Task: estimate the transition-state theory on r2SCAN+rVV10 result for dicarbonyl(cyclopentadienyl)cobalt adsorbed on a full inhibitor layer of acetic acid (bound by AcOH + OH* → C2H3O2* + H2O; 3.4 per nm²) on amorphous SiO2 surface with an OH density of 4.1 nm⁻² (A = 1.45 nm² per cell) (remark: not checked against measurements; one patch of a glass that a learned potential made; the slab has a lower form; with estimated vibrations).
Answer: Arrhenius activation energy for molecular desorption (250 °C) 0.58 eV, log10 of the frequency factor for molecular desorption in s⁻¹ at 250 °C 17.2, log10 of the rate coefficient for molecular desorption in s⁻¹ at 150 °C 10.3, log10 of the rate coefficient for molecular desorption in s⁻¹ at 250 °C 11.6 and log10 of the rate coefficient for molecular desorption in s⁻¹ at 350 °C 12.5

Q: What does transition-state theory on optB88-vdW//r2SCAN+rVV10 give for Mo(CO)6 adsorbed on a full inhibitor layer of 1,3-dimethylimidazol-2-ylidene (bound by IMe → C5H7N2* + ½ H2; 3.4 per nm²) on bare TiN(100) surface (A = 1.78 nm² per cell) (remark: not checked against measurements; its electronic state is in doubt; the adsorbed precursor is ionized, so this holds only at about one per cell; with estimated vibrations)?
A: The Arrhenius activation energy for molecular desorption (250 °C) is 0.90 eV, the log10 of the rate coefficient for molecular desorption in s⁻¹ at 150 °C is 5.7, the log10 of the rate coefficient for molecular desorption in s⁻¹ at 250 °C is 7.8 and the log10 of the rate coefficient for molecular desorption in s⁻¹ at 350 °C is 9.1.